First-principles data

r²SCAN predicts that yttrium disilicate (space group P21/m) has a max. phonon frequency of 1106 1/cm, a frequency of the highest longitudinal optical (LO) mode at the Γ point of 1106 1/cm, an average phonon frequency ⟨ω⟩ of 452 1/cm, a Debye temperature from the first moment of the phonon density of states of 867 K, a widest gap in the phonon density of states of 200 1/cm and a zero-point energy of 84.1 meV per atom.

r2SCAN+U gives low-temperature tetragonal La2NiO4 a formation energy of -3.04 eV atom⁻¹.

r²SCAN predicts that ilmenite-type NaMgCl3 has an atomic volume of 22.8 Å3/atom.

r2SCAN with spin–orbit coupling gives electrons as charge carriers in O12 U1 Y6 (space group R-3) (remark: The electrons are so heavy that they may hop rather than move in bands, which the calculation assumes) a thermopower at 600 K for a doping level of 1e+18 cm⁻³ of -762 uV/K, a thermopower at 600 K for a doping level of 1e+19 cm⁻³ of -564 uV/K, a thermopower at 600 K for a doping level of 1e+20 cm⁻³ of -364 uV/K and a thermopower at 600 K for a doping level of 1e+21 cm⁻³ of -155 uV/K.

HSE06 with spin–orbit coupling predicts that electrons as charge carriers in Sc2 Se2 Te1 (space group Immm) has a thermopower at 900 K for a doping level of 1e+18 cm⁻³ of -682 uV/K, a thermopower at 900 K for a doping level of 1e+19 cm⁻³ of -489 uV/K, a thermopower at 900 K for a doping level of 1e+20 cm⁻³ of -294 uV/K and a thermopower at 900 K for a doping level of 1e+21 cm⁻³ of -122 uV/K.

HSE06 with spin–orbit coupling predicts that holes in β-MoO3 (space group P21/c) has a thermopower at room temperature for a doping level of 1e+18 cm⁻³ of 751 uV/K, a thermopower at room temperature for a doping level of 1e+19 cm⁻³ of 553 uV/K, a thermopower at room temperature for a doping level of 1e+20 cm⁻³ of 356 uV/K and a thermopower at room temperature for a doping level of 1e+21 cm⁻³ of 165 uV/K.

r²SCAN predicts that Ca1 Mg1 O7 Si2 Sr1 (space group P21) (remark: signs depend on the cell's orientation) has a r22^ion of -0.95 pm/V, a r43^ion of -0.41 pm/V, a r32^ion of -0.35 pm/V, a r12^ion of -0.37 pm/V, a r63^ion of 0.27 pm/V and a r41^ion of 0.07 pm/V.

PBEsol with spin–orbit coupling predicts that Pt2Sn3 (space group P63/mmc) has a Fermi velocity v_F (rms) of 0.81 ×10⁶ m/s, a ħω_ln of 8.5 meV, a coupling-weighted RMS phonon energy of 11 meV, a product λ⟨ω²⟩ of electron-phonon coupling strength and mean-square phonon energy of 50 meV², a phonon energy at which the cumulative electron-phonon coupling λ(ω) reaches half its total of 8.3 meV and a ħω_max of 23 meV.